Simulation summary

Calculations on the pre-reaction complex of the gas-phase protolysis IrF6 + CH3OH → Ir(CH3O)F5 + HF (S = 3/2) with ωB97X-D3(BJ) yield a length of the Ir–F bond that is cleaved in the reaction of 2.03 angstrom, an iridium-fluorine bond order from Mayer analysis for the bond that the reaction breaks of 0.43, a length of the H–O bond that is cleaved in the reaction of 1.23 angstrom, a hydrogen-oxygen bond order from Mayer analysis for the bond that the reaction breaks of 0.48, a r_Ir–O (bond formed during the reaction) of 3.70 angstrom and a MBO of the Ir–O bond that forms in the reaction of 0.00.

With ωB97X-D3(BJ), we obtain for gaseous IrF(CO)3⁻ (doublet, anion of: tricarbonylfluoroiridium) an Ir–F interatomic distance of 2.020 angstrom, a shortest distance from the central iridium atom to a ligand carbon atom of 1.824 angstrom, a max. central atom-ligand distance d(Ir-C) of 1.921 angstrom, a smallest carbon–iridium–carbon angle of 92 deg, a widest angle at iridium between two Ir–C bonds of 176 deg and a smallest C–Ir–F bond angle of 88 deg.

With ωB97X-D3(BJ), we obtain for gaseous IrFCl⁺ (quintet, cation of: chlorofluoroiridium) an Ir–F interatomic distance of 1.832 angstrom, an Ir–Cl interatomic distance of 2.136 angstrom and a ∠Cl–Ir–F of 180 deg.

Calculations on the reactant complex of the gas-phase ligand exchange IrF6 + AlCl3 → IrClF5 + AlCl2F (quartet) with ωB97X-D3(BJ) yield a length of the Ir–F bond that is cleaved in the reaction of 2.02 angstrom, an iridium-fluorine bond order from Mayer analysis for the bond that the reaction breaks of 0.40, a length of the Al–Cl bond that is cleaved in the reaction of 2.20 angstrom, an aluminum-chlorine bond order from Mayer analysis for the bond that the reaction breaks of 0.83, a r_Ir–Cl (bond formed during the reaction) of 4.33 angstrom and a MBO of the Ir–Cl bond that forms in the reaction of 0.00.

Calculations on the gas-phase ligand exchange IrF6 + Al(C2H5)3 → Ir(C2H5)F5 + Al(C2H5)2F with ωB97X-D3(BJ) yield a bond length r(Ir–F) (reactant 1, reacting bond) of 1.83 angstrom, a BO_Mayer(Ir–F) of the reacting bond in reactant 1 of 0.96, a first reactant's Hirshfeld charge on iridium of 0.87 e, a length of the reacting Al–C bond in the second reactant of 1.96 angstrom, a Mayer's bond order for the reacting aluminum-carbon bond in the second-listed reactant of 1.03 and a Hirshfeld charge of the aluminum atom in the second reactant of 0.57 e.